DFT results

Nb2Rh5Cu2Al5 (P4mm) by SevenNet-0 (machine-learned potential) → elastic stiffness constant C44 39.89 GPa, highest Gamma-point phonon wavenumber of the calculated cell 337.3 cm-1
ordered ZnS0.8Te0.2 (I-4m2) by Stillinger-Weber (force field) → elastic stiffness constant C44 23.90 GPa